Li4 P3 Y1 Zn1 [R3m], start: r²SCAN, carriers: electrons by G0W0@r2SCAN, with spin-orbit coupling where it matters, at 300 K → G0W0 electron density-of-states effective mass 1.71 m₀
ZrSe2 [R-3m] by G0W0@r2SCAN, with spin-orbit coupling where it matters, at 300 K → G0W0 electron density-of-states effective mass 1.25 m₀
TlBa2NbO6 [I4/m] by G0W0@r2SCAN, with spin-orbit coupling where it matters, at 300 K → G0W0 electron density-of-states effective mass 0.53 m₀
O12 Sn5 Ti1 [P-42_1m] by G0W0@r2SCAN, with spin-orbit coupling where it matters, at 300 K → G0W0 electron density-of-states effective mass 0.29 m₀
S1 Se1 Zr1 [P3m1] by G0W0@r2SCAN, with spin-orbit coupling where it matters, at 300 K → G0W0 electron density-of-states effective mass 2.09 m₀
SrTa2O6 [Pnma] by G0W0@r2SCAN, with spin-orbit coupling where it matters, at 300 K → G0W0 electron density-of-states effective mass 1.41 m₀
O5 V2 [P6/mmm] by G0W0@r2SCAN, with spin-orbit coupling where it matters, at 300 K → G0W0 electron density-of-states effective mass 3.70 m₀
Pt1 Se6 Zr2 [P-31m], start: r²SCAN, carriers: electrons by G0W0@r2SCAN, with spin-orbit coupling where it matters, at 300 K → G0W0 electron density-of-states effective mass 2.37 m₀